r²SCAN molecular dynamics run on Si(111), with one H on each top Si atom, after 5.2 exchanges per nm² of H for Cl, one impact of a neutral 50 eV Ar atom, incident along the normal, aimed at a point 0.1 Å from the highest Si atom, on a line that passes 0.10 Å from H 1.5 Å above the top and 0.10 Å from Si at the top, slab at 0 K, depths below the host's highest atom, negative above it (remark: one trajectory, not a mean) finished: ΔE_pot at 23.6 fs = 8.89 eV, ΔE_pot at 31 fs = 11.84 eV, ΔE_pot at 148.6 fs = 18.18 eV, ΔE_pot at 249.8 fs = 14.80 eV, ΔE_pot at 311.4 fs = 13.47 eV, ΔE_pot at 390.6 fs = 12.94 eV
r²SCAN molecular dynamics run on fluorinated (1̄11) facet of m-HfO₂ carrying 18.3 F per nm², one impact of a neutral 25 eV Ne atom, θ = 0° from the surface normal, impact parameter b = 1.14 Å (F, height 1.0 Å) and 1.30 Å (Hf, depth 0.5 Å), T_slab = 0 K, depth = 0 at the topmost host atom, negative above (remark: one trajectory, not a mean) finished: ΔE_pot at 31.8 fs = 11.16 eV, ΔE_pot at 65.4 fs = 15.77 eV, ΔE_pot at 107.3 fs = 14.76 eV, ΔE_pot at 149 fs = 14.59 eV, ΔE_pot at 223.6 fs = 13.02 eV